Computed values

Task: estimate the optB88-vdW//rev-vdW-DF2 result for the reaction MoH2Cp2* → MoH2(cyclo[CCHCHCHCH])(Cp)* + H* on Mo(321) precovered with 10.8 O per nm² (supercell area of 1.67 nm²) (remark: the same calculation in rev-vdW-DF2 missed its lab check on clean surfaces' barriers; an adsorbate's ring lies on the surface, and has nearly left its metal; an adsorbed state may be short-lived; it may split as it lands; the barrier may be too low, as DFT didn't follow the whole path; the path may rise further; only an estimate, as no saddle converged).
Answer: E_a from the adsorbed reactant 0.33 eV